Simulation summary

DFT (PBE) predicts that HfMn6Sn4Ge2 (space group P6/mmm) has a magnetic moment per atom of 0.95 μ_B/atom. DFT (PBEsol) gives NaY2FeO6 (space group R-3) (+3% uniaxial strain along [0001]) a magnetic moment per atom of 0.30 μ_B/atom. DFT (PBE) gives MnPtNiIn (space group F-43m) a magnetic moment per atom of 1.06 μ_B/atom. WC predicts that LaVGe4 (space group F222) has a magnetic moment per atom of 0.12 μ_B/atom. DFT (PBEsol) predicts that BiVTe4 (space group P-6m2) has a magnetic moment per atom of 0.12 μ_B/atom. PBE+U gives Sr2MoVO6 (space group Fmm2) a magnetic moment per atom of 0.00 μ_B/atom. DFT (PBEsol) predicts that neodymium oxyselenide (space group P-3m1) (-2% biaxial strain in the (0001) plane) has a magnetic moment per atom of 1.20 μ_B/atom. rev-vdW-DF2 predicts that Mn2CoNiGe2 (space group P-6m2) (-1.5% biaxial strain in the (0001) plane) has a magnetic moment per atom of 0.92 μ_B/atom. DFT (PBEsol) predicts that Fe3Co2O5 (space group R-3m) (-1.5% uniaxial strain along [0001], other dimensions held) (remark: doubtful) has a magnetic moment per atom of 1.78 μ_B/atom. MS2 gives Hf4CrN5 (space group I4/m) (-3% biaxial strain in the (001) plane) (remark: doubtful: the run may have ended in a false, metastable or unconverged electronic or spin state) a magnetic moment per atom of 0.14 μ_B/atom. DFT (PBE) gives chromium (space group I-43m) a magnetic moment per atom of 0.00 μ_B/atom. DFT (PBEsol) predicts that Al5Co2MnPtNi (space group Pm) has a magnetic moment per atom of 0.09 μ_B/atom. r2SCAN meta-GGA gives WFe2Al (space group Fm-3m) (remark: not the ground state) a magnetic moment per atom of 0.24 μ_B/atom. DFT (PBEsol) predicts that MnFePt3Ni3 (space group P-4m2) has a magnetic moment per atom of 1.19 μ_B/atom. revTPSS gives NiAgCu2 (space group R-3m) a magnetic moment per atom of 0.05 μ_B/atom. DFT (PBE) predicts that TiFeCoPt (space group P4mm) (+1% uniaxial strain along [110]) has a magnetic moment per atom of 0.85 μ_B/atom.